Formula, System, Functional, Remark, Result
bare Ru(0001), "reaction C6H13S* → C6H12 + SH* at a full inhibitor layer of hexanethiol (bound by HexSH → C6H13S* + ½ H2; 5.7 per nm²), 1.57 nm² cell", r2SCAN+rVV10, this method missed its lab check on layers' densities and losses, "E_rxn, adsorbed final state 1.37 eV"
Si–Si scission by HF(aq) in SiH3-SiH3 (Si cluster model), "1 M etchant, 3 more waters treated explicitly, associative channel", LC-ωPBE-D3(BJ)/SMD//B3LYP-D4, "this method missed its lab check; in ωB97M-V/SMD it lies below a neighboring minimum, so is no barrier from that side", free energy of activation from the separated reactants to the first transition state at 25 °C (Si–F bond formation with 2 hydrogen transfers) 85.0 kJ mol⁻¹